| Crystal | Symmetry | System | Theory | Remark | Net magnetic moment [μB/atom] |
|---|---|---|---|---|---|
| LaMoO$_4$ | I4$_1$/amd | - | DFT (r2SCAN) | - | 0.17 |
| Co$_2$Pt$_2$NiAl | C2/m | (0 1 0) face, 3.7 Å film | vdW-DF-cx | - | 0.75 |
| Pd$_5$Ni | P4/mmm | (1 0 1) face, 7.9 Å film | DFT (PBEsol) | - | 0.41 |
| Mn$_3$In$_2$Al | P2/m | - | BEEF-vdW | - | 1.55 |
| K$_2$MnCl$_4$Br$_2$ | I4/mmm | (1 0 1) face, 5.7 Å film | DFT (r2SCAN) | - | 0.33 |
| Ti$_2$IrO$_5$ | C2/m | (1 0 0) face, 9.6 Å film | DFT (PBEsol) | - | 0.00 |
| perovskite SmRhO$_3$ | - | (1 0 0) face, 5.7 Å film | DFT (PBEsol) | - | 1.00 |
| Co5BSi2 | I4/mcm | (101) surface, 9.6 Å film | DFT (r2SCAN) | - | 0.69 |
| Co$_3$Si | Cmcm | (1 0 0) face, 9.3 Å film | DFT (r2SCAN) | - | 1.01 |
| Cs2TlMnCl6 | Fm-3m | (110) surface, 11.2 Å film | DFT (r2SCAN) | - | 0.40 |
| VGaO$_3$ | Cmcm | (0 1 0) face, 6.0 Å film | hybrid DFT (HSE06) | not the ground state | 0.40 |
| NiRe2O8 | P-3m1 | - | hybrid DFT (HSE06) | - | 0.18 |
| Ru$_2$CoNi$_2$Al$_3$ | R3m | (11$\bar{2}$0) face, 4.1 Å film | r²SCAN+rVV10 | - | 0.48 |
| CoNi$_2$Al$_2$ | R$\bar{3}$m | (0001) face, 9.7 Å film | DFT (r2SCAN) | - | 0.18 |
| UAuSn | P6$_3$/mmc | - | DFT (LDA) | - | 0.85 |
| Ba$_2$NiB$_2$O$_6$ | C2/m | - | AM05 | - | 0.18 |
| beta-BiFeO3 | Pnma | (001) surface, 8.1 Å film | DFT (LDA) | not the ground state | 0.78 |
| Cr$_2$Co$_5$Ir | I4/mmm | - | BLYP | - | 0.14 |
| Cs$_2$MnCl$_6$ | Fm$\bar{3}$m | (1 1 0) face, 7.2 Å film | hybrid DFT (HSE06) | - | 0.33 |
| Ti$_2$In$_5$ | - | film with its surfaces parallel to the (100) planes, about 10 Å thick, with Cd for the outermost In | DFT (PBEsol) | - | 0.20 |
| TiCo$_3$ | I4/mmm | - | DFT (PBEsol) | - | 0.74 |
| Co$_3$NiCu$_6$ | C2 | - | DFT (PBEsol) | - | 0.49 |
| PuTe | Fm$\bar{3}$m | (1 1 0) face, 6.5 Å film | mBEEF | - | 3.00 |
| TiV2C2 | - | (11-20) film, about 7 Å thick (on the ordered crystal's own axes), with Zr for the outermost Ti | DFT (LDA) | - | 0.00 |